First-principles data

r2SCAN+SOC gives a neutral Y vacancy defect (VY) in tetragonal La2YPt2 (P4/mbm, tetragonal) (30-atom simulation cell) a DOS within ~0.4 eV of E_F of 0.835 states/eV per atom.
SOGGA predicts that a substitutional Cd impurity at the Sb site (CdSb) in orthorhombic Pd7SnSb2 (Fmmm, orthorhombic) (substitution level 1/6) has a DOS within ~0.4 eV of E_F of 0.341 states/eV per atom.
rVV10 gives TaMoS2Te2 (Pm) a DOS within ~0.4 eV of E_F of 0.597 states/eV per atom.
SCAN predicts that KHfBr2Cl (Cmcm) has a DOS within ~0.4 eV of E_F of 0.361 states/eV per atom.
HSE gives a substitutional Co impurity at the Pd site (CoPd) in rhombohedral Pd2Sn4Sb (R-3m, rhombohedral) (substitution level 1/8) a DOS within ~0.4 eV of E_F of 0.427 states/eV per atom.
r2SCAN+rVV10 predicts that a neutral vanadium-on-Fe antisite defect in orthorhombic VRuFePt (Pmmm, orthorhombic) (32-atom simulation cell) (remark: doubtful) has a DOS within ~0.4 eV of E_F of 0.694 states/eV per atom, a spin polarization near the Fermi level of -40.76 %, a net spin magnetization integrated over the cell of 13.54 μ_B and a largest atomic spin magnetic moment of 3.159 μ_B.
HSE predicts that a neutral Si vacancy defect (VSi) (site 2 of 5) in orthorhombic Si5C7 (Pmm2, orthorhombic) (48-atom simulation cell) has a DOS within ~0.4 eV of E_F of 0.002 states/eV per atom.
r2SCAN+rVV10 gives Li2OsCl6 (R-3) a DOS within ~0.4 eV of E_F of 0.347 states/eV per atom, a spin polarization near the Fermi level of -99.35 % and a largest atomic spin magnetic moment of 1.312 μ_B.
HSE06+D3(BJ) gives trigonal ZrTiSe3Te (P3m1, trigonal) (remark: doubtful) a DOS within ~0.4 eV of E_F of 0.139 states/eV per atom.
GGA-PBEsol gives a substitutional Ga impurity at the Zn site (GaZn) in tetragonal Mg5Zn4 (I4/mmm, tetragonal) (substitution level 1/12) a DOS within ~0.4 eV of E_F of 0.345 states/eV per atom.
GGA-PBEsol gives Co substituting for Ni in inverse spinel NiFe2O4 (Imma) (1 in 4) (remark: doubtful) a DOS within ~0.4 eV of E_F of 0.594 states/eV per atom, a spin polarization near the Fermi level of -83.66 %, a net spin magnetization integrated over the cell of 17 μ_B and a largest atomic spin magnetic moment of 3.235 μ_B.
GGA-PBEsol predicts that a neutral Hf-on-Y antisite defect (HfY) (site 2 of 2) in monoclinic Y2HfZrN4 (P2/m, monoclinic) (32-atom simulation cell) has a DOS within ~0.4 eV of E_F of 0.246 states/eV per atom.
DFT-LDA predicts that a substitutional Sn impurity at the In site (SnIn) in orthorhombic Mg8Ag2In (Imm2, orthorhombic) (substitution level 1/4) has a DOS within ~0.4 eV of E_F of 0.315 states/eV per atom.
HSE gives TaTi7Ru6Cu2 (C2/m) (far pair) a DOS within ~0.4 eV of E_F of 0.370 states/eV per atom.
DFT-LDA predicts that Ca substituting for Mg (10-fold site) in Mg5YPt (Cmcm) (1 in 30) has a DOS within ~0.4 eV of E_F of 0.500 states/eV per atom.
HSE predicts that a substitutional La impurity at the Ba site (LaBa) in cubic Ba2ScRuO6 (Fm-3m, cubic) (substitution level 1/6) (remark: not the ground state) has a DOS within ~0.4 eV of E_F of 0.088 states/eV per atom, a spin polarization near the Fermi level of -100 %, a net spin magnetization integrated over the cell of 8 μ_B and a largest atomic spin magnetic moment of 1.793 μ_B.